DFT results

| formula | case | method | remark | result |
|---|---|---|---|---|
| amorphous ternary oxide containing gallium and zinc in a mole ratio of 1 to 5 | H atom (neighbours Zn at 1.73 Å (which has 4 O), Zn at 1.79 Å (4 O); nearest O at 2.27 and 2.48 Å) with the most spin in its sphere at interstitial H (charge 0; as H on metal; nearest metals Zn at 1.7 Å, Zn at 1.8 Å, Zn at 2.4 Å, Zn at 2.7 Å and Zn at 3.4 Å) | LAK on r2SCAN geometries | a learned potential made the glass; the structure isn't a minimum in HSE06; this form is never the stable one in HSE06 | spin-up minus spin-down s-electron count in the atomic PAW sphere 0.156 electrons |
| amorphous In-Ga-Zn oxide (In:Ga:Zn = 1:3:6) | Zn atom (neighbours O at 2.00, 2.02 and 2.06 Å; nearest metal Zn at 2.72 Å; 2.1 Å from the defect) at an O vacancy (charge +1; the missing O was bonded to 1 Ga and 3 Zn; nearest metals Zn at 1.8 Å, Zn at 2.1 Å, Zn at 2.3 Å, Ga at 2.7 Å and Zn at 2.9 Å) | HSE06 on r2SCAN geometries | a learned potential made the glass; this form is never the stable one in HSE06 | spin-up minus spin-down s-electron count in the atomic PAW sphere 0.076 electrons; on-site p spin magnetisation within the PAW radius 0.060 electrons; d-projected spin population within the atomic PAW sphere 0.002 electrons |
| non-crystalline In–Ga–Zn oxide with [In]:[Ga]:[Zn] = 2:1:2 | Zn atom (neighbours O at 1.91, 1.93 and 1.95 Å; nearest metal Zn at 2.88 Å; 2.29 Å from the defect) at an O vacancy (charge +1; the missing O was bonded to 2 In and 1 Zn; nearest metals In at 2.0 Å, In at 2.1 Å, Zn at 2.3 Å, Zn at 2.9 Å and Ga at 3.6 Å) | HSE06 on r2SCAN geometries | a learned potential made the glass; it may ionize in a larger cell; this form is never the stable one in HSE06 | spin-up minus spin-down s-electron count in the atomic PAW sphere 0.009 electrons; on-site p spin magnetisation within the PAW radius 0.010 electrons; d-projected spin population within the atomic PAW sphere 0.007 electrons |
| non-crystalline In–Ga–Zn oxide with [In]:[Ga]:[Zn] = 1:1:2 | H atom (neighbours Zn at 1.75 Å (which has 5 O); nearest O at 2.28 and 2.49 Å) with the most spin in its sphere at interstitial H (charge 0; as H on metal; nearest metals Zn at 1.7 Å, Zn at 2.3 Å, In at 2.7 Å, Ga at 2.7 Å and Zn at 3.0 Å) | LAK on r2SCAN geometries | a learned potential made the glass; this form is never the stable one in HSE06 | spin-up minus spin-down s-electron count in the atomic PAW sphere 0.259 electrons |
| amorphous Ga-Zn oxide (Ga:Zn = 2:1) | Zn atom (neighbours O at 1.88, 1.92, 2.00 and 2.12 Å; nearest metal Ga at 2.81 Å; 7.08 Å from the defect) at an O vacancy holding one H (charge 0; as H on metal; the missing O was bonded to 2 Ga and 1 Zn; nearest metals Zn at 1.8 Å, Ga at 1.8 Å, Ga at 2.4 Å, Ga at 3.0 Å and Ga at 3.3 Å) | LAK on r2SCAN geometries | a learned potential made the glass; this form is never the stable one in HSE06 | spin-up minus spin-down s-electron count in the atomic PAW sphere 0.004 electrons; on-site p spin magnetisation within the PAW radius 0.003 electrons; d-projected spin population within the atomic PAW sphere 0.001 electrons |
| amorphous ternary oxide containing indium and zinc in a mole ratio of 1 to 5 | Zn atom (neighbours O at 1.93, 1.96, 1.97 and 2.02 Å; nearest metal Zn at 2.97 Å; 2.41 Å from the defect) at interstitial H (charge 0; as H on metal; nearest metals Zn at 1.7 Å, Zn at 1.7 Å, Zn at 2.4 Å, Zn at 2.5 Å and Zn at 2.9 Å) | r²SCAN | a learned potential made the glass; the structure isn't a minimum in HSE06; this form is never the stable one in HSE06 | spin-up minus spin-down s-electron count in the atomic PAW sphere -0.002 electrons; on-site p spin magnetisation within the PAW radius -0.002 electrons; d-projected spin population within the atomic PAW sphere 0.007 electrons |
| InGaZnO₄ (amorphous) | O atom (neighbours Ga at 1.86 Å (which has 3 O), In at 2.18 Å (5 O), In at 2.19 Å (5 O); 3.08 Å from the defect) at an O vacancy (charge +1; the missing O was bonded to 1 In, 1 Ga and 1 Zn; nearest metals Ga at 1.7 Å, Zn at 2.1 Å, In at 2.4 Å, Zn at 3.0 Å and Ga at 3.5 Å) | LAK on r2SCAN geometries | a learned potential made the glass; this form is never the stable one in HSE06 | spin-up minus spin-down s-electron count in the atomic PAW sphere 0.006 electrons; on-site p spin magnetisation within the PAW radius 0.058 electrons |
| non-crystalline In–Ga–Zn oxide with [In]:[Ga]:[Zn] = 1:4:1 | Ga atom (neighbours O at 1.83, 1.85, 1.88 and 1.89 Å; nearest metal Ga at 3.02 Å; 4.37 Å from the defect) at an O vacancy holding one H (charge 0; as H on metal; the missing O was bonded to 2 Ga and 1 Zn; nearest metals Ga at 1.8 Å, Ga at 2.0 Å, Zn at 2.1 Å, Ga at 2.9 Å and Ga at 3.6 Å) | HSE06 on r2SCAN geometries | a learned potential made the glass; it may ionize in a larger cell; this form is never the stable one in HSE06 | spin-up minus spin-down s-electron count in the atomic PAW sphere 0.011 electrons; on-site p spin magnetisation within the PAW radius 0.006 electrons; d-projected spin population within the atomic PAW sphere 0.001 electrons |
| amorphous ternary oxide containing gallium and zinc in a mole ratio of 5 to 1 | O atom (neighbours Ga at 1.86 Å (which has 4 O), Ga at 1.90 Å (4 O), Ga at 2.08 Å (5 O); 1.71 Å from the defect) at an O vacancy (charge +1; the missing O was bonded to 2 Ga and 1 Zn; nearest metals Ga at 1.7 Å, Ga at 2.5 Å, Zn at 2.8 Å, Ga at 3.4 Å and Ga at 3.6 Å) | HSE06 on r2SCAN geometries | a learned potential made the glass; it may ionize in a larger cell; this form is never the stable one in HSE06 | spin-up minus spin-down s-electron count in the atomic PAW sphere 0.016 electrons; on-site p spin magnetisation within the PAW radius 0.041 electrons |
| non-crystalline In–Ga–Zn oxide with [In]:[Ga]:[Zn] = 3:1:2 | O atom (neighbours Zn at 1.92 Å (which has 4 O), Zn at 2.07 Å (5 O), In at 2.15 Å (5 O), In at 2.24 Å (6 O); 2.36 Å from the defect) with the most spin in its sphere at interstitial H (charge 0; as H on metal; nearest metals Zn at 1.7 Å, In at 1.9 Å, In at 2.8 Å, Zn at 2.9 Å and Zn at 3.0 Å) | LAK on r2SCAN geometries | a learned potential made the glass; the structure isn't a minimum in HSE06; this form is never the stable one in HSE06 | spin-up minus spin-down s-electron count in the atomic PAW sphere 0.004 electrons; on-site p spin magnetisation within the PAW radius 0.166 electrons |
| amorphous ternary oxide containing indium and gallium in a mole ratio of 1 to 5 | Ga atom (neighbours O at 1.87, 1.87 and 1.89 Å; nearest metal Ga at 3.19 Å; 1.9 Å from the defect) with the most spin in its sphere at an O vacancy (charge +1; the missing O was bonded to 1 In and 3 Ga; nearest metals Ga at 1.9 Å, Ga at 2.2 Å, Ga at 2.3 Å, In at 2.5 Å and Ga at 3.4 Å) | r²SCAN | a learned potential made the glass; this form is never the stable one in HSE06 | spin-up minus spin-down s-electron count in the atomic PAW sphere 0.110 electrons; on-site p spin magnetisation within the PAW radius 0.081 electrons; d-projected spin population within the atomic PAW sphere 0.011 electrons |
| amorphous ternary oxide containing indium and gallium in a mole ratio of 1 to 2 | O atom (neighbours Ga at 1.85 Å (which has 3 O), In at 2.11 Å (6 O), Ga at 2.14 Å (6 O), In at 2.27 Å (6 O); 3.99 Å from the defect) at an O vacancy holding one H (charge 0; as H on metal; the missing O was bonded to 1 In and 2 Ga; nearest metals Ga at 1.6 Å, Ga at 1.7 Å, In at 2.9 Å, Ga at 3.1 Å and Ga at 3.2 Å) | r²SCAN | a learned potential made the glass; this form is never the stable one in HSE06 | spin-up minus spin-down s-electron count in the atomic PAW sphere 0.004 electrons; on-site p spin magnetisation within the PAW radius 0.055 electrons |
| non-crystalline In–Ga–Zn oxide with [In]:[Ga]:[Zn] = 4:1:1 | O atom (neighbours Ga at 1.88 Å (which has 5 O), In at 2.09 Å (4 O), In at 2.11 Å (6 O); 3.06 Å from the defect) at an O vacancy (charge +1; the missing O was bonded to 3 In and 1 Zn; nearest metals In at 2.2 Å, In at 2.3 Å, Zn at 2.6 Å, In at 2.6 Å and Ga at 3.3 Å) | HSE06 on r2SCAN geometries | a learned potential made the glass; it may ionize in a larger cell; this form is never the stable one in HSE06 | spin-up minus spin-down s-electron count in the atomic PAW sphere 0.006 electrons; on-site p spin magnetisation within the PAW radius 0.036 electrons |
| amorphous ternary oxide containing indium and zinc in a mole ratio of 2 to 1 | In atom (neighbours O at 2.04, 2.12, 2.18, 2.25, 2.26 and 2.60 Å; nearest metal In at 3.14 Å; 5.74 Å from the defect) at an O vacancy (charge +1; the missing O was bonded to 1 In and 3 Zn; nearest metals Zn at 1.9 Å, Zn at 2.4 Å, In at 2.4 Å, Zn at 2.5 Å and In at 3.3 Å) | HSE06 on r2SCAN geometries | a learned potential made the glass; this form is never the stable one in HSE06 | spin-up minus spin-down s-electron count in the atomic PAW sphere 0.002 electrons; on-site p spin magnetisation within the PAW radius 0.001 electrons; d-projected spin population within the atomic PAW sphere 0.001 electrons |
| non-crystalline In–Ga–Zn oxide with [In]:[Ga]:[Zn] = 1:2:1 | O atom (neighbours Ga at 1.84 Å (which has 3 O), Zn at 1.96 Å (4 O), In at 2.23 Å (6 O); 3.27 Å from the defect) at an O vacancy (charge +1; the missing O was bonded to 2 In and 1 Ga; nearest metals Ga at 1.9 Å, In at 2.2 Å, In at 2.3 Å, Zn at 2.9 Å and In at 3.7 Å) | r²SCAN | a learned potential made the glass; this form is never the stable one in HSE06 | spin-up minus spin-down s-electron count in the atomic PAW sphere 0.004 electrons; on-site p spin magnetisation within the PAW radius 0.040 electrons |
| amorphous ternary oxide containing indium and gallium in a mole ratio of 1 to 1 | O atom (neighbours In at 2.11 Å (which has 7 O), In at 2.13 Å (5 O), In at 2.17 Å (4 O), In at 2.27 Å (7 O); 2.96 Å from the defect) at an O vacancy (charge +1; the missing O was bonded to 3 In and 1 Ga; nearest metals In at 2.1 Å, In at 2.2 Å, In at 2.5 Å, Ga at 3.2 Å and Ga at 3.2 Å) | HSE06 on r2SCAN geometries | a learned potential made the glass; this form is never the stable one in HSE06 | spin-up minus spin-down s-electron count in the atomic PAW sphere 0.009 electrons; on-site p spin magnetisation within the PAW radius 0.056 electrons |
| non-crystalline In–Ga–Zn oxide with [In]:[Ga]:[Zn] = 2:3:1 | O atom (neighbours Ga at 1.87 Å (which has 4 O), Zn at 1.93 Å (4 O), Zn at 1.95 Å (4 O), In at 2.41 Å (5 O); 2.82 Å from the defect) at an O vacancy (charge +1; the missing O was bonded to 2 In, 1 Ga and 1 Zn; nearest metals In at 1.9 Å, Zn at 2.2 Å, In at 2.4 Å, Ga at 2.6 Å and Ga at 3.7 Å) | r²SCAN | a learned potential made the glass; it may ionize in a larger cell; this form is never the stable one in HSE06 | spin-up minus spin-down s-electron count in the atomic PAW sphere 0.012 electrons; on-site p spin magnetisation within the PAW radius 0.051 electrons |
| amorphous ternary oxide containing indium and gallium in a mole ratio of 3 to 1 | Ga atom (neighbours O at 1.80, 1.87 and 1.87 Å; nearest metal In at 3.04 Å; 1.69 Å from the defect) with the most spin in its sphere at an O vacancy (charge +1; the missing O was bonded to 1 In and 2 Ga; nearest metals Ga at 1.7 Å, In at 2.1 Å, Ga at 2.4 Å, Ga at 2.7 Å and Ga at 3.5 Å) | HSE06 on r2SCAN geometries | a learned potential made the glass; this form is never the stable one in HSE06 | spin-up minus spin-down s-electron count in the atomic PAW sphere 0.064 electrons; on-site p spin magnetisation within the PAW radius 0.088 electrons; d-projected spin population within the atomic PAW sphere 0.013 electrons |
| amorphous ternary oxide containing gallium and zinc in a mole ratio of 1 to 2 | H atom (neighbours Zn at 1.66 Å (which has 3 O), Zn at 1.70 Å (3 O); nearest O at 2.62 and 2.67 Å) at an O vacancy holding one H (charge 0; as H on metal; the missing O was bonded to 4 Zn; nearest metals Zn at 1.7 Å, Zn at 2.0 Å, Zn at 2.3 Å, Zn at 2.7 Å and Zn at 3.2 Å) | HSE06 on r2SCAN geometries | a learned potential made the glass; it may ionize in a larger cell; this form is never the stable one in HSE06 | spin-up minus spin-down s-electron count in the atomic PAW sphere 0.001 electrons |
| amorphous Ga2O3 | O atom (neighbours Ga at 1.78 Å (which has 4 O), Ga at 1.78 Å (3 O); 3.3 Å from the defect) at an O vacancy (charge +1; the missing O was bonded to 4 Ga; nearest metals Ga at 1.7 Å, Ga at 2.1 Å, Ga at 2.2 Å, Ga at 2.3 Å and Ga at 3.3 Å) | LAK on r2SCAN geometries | a learned potential made the glass; this form is never the stable one in HSE06 | spin-up minus spin-down s-electron count in the atomic PAW sphere 0.003 electrons; on-site p spin magnetisation within the PAW radius 0.055 electrons |
| non-crystalline In–Ga–Zn oxide with [In]:[Ga]:[Zn] = 1:3:2 | In atom (neighbours O at 2.14, 2.24, 2.25, 2.28, 2.28 and 2.30 Å; nearest metal In at 3.33 Å; 5.19 Å from the defect) at an O vacancy holding one H (charge 0; as H on metal; the missing O was bonded to 2 Ga and 1 Zn; nearest metals Ga at 1.8 Å, Ga at 1.9 Å, Zn at 2.6 Å, Ga at 3.5 Å and Zn at 3.6 Å) | r²SCAN | a learned potential made the glass; this form is never the stable one in HSE06 | spin-up minus spin-down s-electron count in the atomic PAW sphere 0.002 electrons; on-site p spin magnetisation within the PAW radius 0.000 electrons; d-projected spin population within the atomic PAW sphere 0.000 electrons |
| amorphous In-Ga-Zn oxide (In:Ga:Zn = 5:1:3) | Zn atom (neighbours O at 1.91, 1.98, 1.99 and 2.32 Å; nearest metal Ga at 2.91 Å; 4.74 Å from the defect) at an O vacancy holding one H (charge 0; as H on metal; the missing O was bonded to 2 In, 1 Ga and 1 Zn; nearest metals In at 2.0 Å, In at 2.0 Å, In at 2.6 Å, In at 3.3 Å and Ga at 3.5 Å) | HSE06 on r2SCAN geometries | a learned potential made the glass; the structure isn't a minimum in HSE06; it may ionize in a larger cell; this form is never the stable one in HSE06 | spin-up minus spin-down s-electron count in the atomic PAW sphere 0.008 electrons; on-site p spin magnetisation within the PAW radius 0.004 electrons; d-projected spin population within the atomic PAW sphere 0.000 electrons |
| amorphous Ga-Zn oxide (Ga:Zn = 1:1) | Zn atom (neighbours O at 1.86, 1.87 and 2.02 Å; nearest metal Zn at 2.79 Å; 1.94 Å from the defect) at an O vacancy (charge +1; the missing O was bonded to 1 Ga and 2 Zn; nearest metals Ga at 1.6 Å, Zn at 1.9 Å, Zn at 1.9 Å, Zn at 3.4 Å and Zn at 3.5 Å) | r²SCAN | a learned potential made the glass; this form is never the stable one in HSE06 | spin-up minus spin-down s-electron count in the atomic PAW sphere 0.008 electrons; on-site p spin magnetisation within the PAW radius 0.018 electrons; d-projected spin population within the atomic PAW sphere 0.017 electrons |
| non-crystalline In–Ga–Zn oxide with [In]:[Ga]:[Zn] = 1:1:4 | In atom (neighbours O at 2.05, 2.10, 2.15, 2.18 and 2.26 Å; nearest metal Zn at 3.06 Å; 5.45 Å from the defect) at an O vacancy (charge +1; the missing O was bonded to 3 Zn; nearest metals Zn at 1.9 Å, Zn at 1.9 Å, Zn at 2.5 Å, Zn at 3.0 Å and Zn at 3.0 Å) | r²SCAN | a learned potential made the glass; it may ionize in a larger cell; this form is never the stable one in HSE06 | spin-up minus spin-down s-electron count in the atomic PAW sphere 0.005 electrons; on-site p spin magnetisation within the PAW radius 0.002 electrons; d-projected spin population within the atomic PAW sphere 0.000 electrons |
| amorphous In-Ga-Zn oxide (In:Ga:Zn = 5:1:6) | Zn atom (neighbours O at 1.91, 1.94, 1.96 and 2.37 Å; nearest metal Zn at 2.72 Å; 3.84 Å from the defect) at an O vacancy holding one H (charge 0; as H on metal; the missing O was bonded to 3 In and 1 Zn; nearest metals Zn at 1.9 Å, In at 2.5 Å, Zn at 2.6 Å, In at 2.6 Å and In at 2.8 Å) | LAK on r2SCAN geometries | a learned potential made the glass; the structure isn't a minimum in HSE06; it may ionize in a larger cell; this form is never the stable one in HSE06 | spin-up minus spin-down s-electron count in the atomic PAW sphere 0.026 electrons; on-site p spin magnetisation within the PAW radius 0.024 electrons; d-projected spin population within the atomic PAW sphere 0.007 electrons |
| non-crystalline In–Ga–Zn oxide with [In]:[Ga]:[Zn] = 2:1:1 | In atom (neighbours O at 2.16, 2.17, 2.20, 2.21, 2.28 and 2.29 Å; nearest metal Zn at 3.09 Å; 4.8 Å from the defect) at an O vacancy (charge +1; the missing O was bonded to 1 Ga and 2 Zn; nearest metals Ga at 1.8 Å, Zn at 2.0 Å, Zn at 2.8 Å, Zn at 3.0 Å and Zn at 3.3 Å) | HSE06 on r2SCAN geometries | a learned potential made the glass; this form is never the stable one in HSE06 | spin-up minus spin-down s-electron count in the atomic PAW sphere 0.001 electrons; on-site p spin magnetisation within the PAW radius 0.001 electrons; d-projected spin population within the atomic PAW sphere 0.001 electrons |
| amorphous ternary oxide containing indium and zinc in a mole ratio of 1 to 2 | O atom (neighbours Zn at 1.95 Å (which has 4 O), Zn at 1.97 Å (4 O), In at 2.19 Å (6 O), In at 2.30 Å (6 O); 2.44 Å from the defect) at interstitial H (charge 0; as H on metal; nearest metals Zn at 1.7 Å, In at 2.4 Å, Zn at 2.8 Å, In at 2.9 Å and Zn at 3.1 Å) | HSE06 on r2SCAN geometries | a learned potential made the glass; the structure isn't a minimum in HSE06; this form is never the stable one in HSE06 | spin-up minus spin-down s-electron count in the atomic PAW sphere 0.005 electrons; on-site p spin magnetisation within the PAW radius 0.160 electrons |
| non-crystalline In–Ga–Zn oxide with [In]:[Ga]:[Zn] = 2:1:3 | Zn atom (neighbours O at 2.01, 2.01, 2.05 and 2.07 Å; H at 1.69 Å; nearest metal Ga at 2.86 Å; 1.69 Å from the defect) at interstitial H (charge 0; as H on metal; nearest metals Zn at 1.7 Å, Zn at 1.7 Å, Zn at 2.6 Å, Zn at 2.8 Å and Zn at 3.1 Å) | r²SCAN | a learned potential made the glass; this form is never the stable one in HSE06 | spin-up minus spin-down s-electron count in the atomic PAW sphere -0.007 electrons; on-site p spin magnetisation within the PAW radius -0.005 electrons; d-projected spin population within the atomic PAW sphere 0.077 electrons |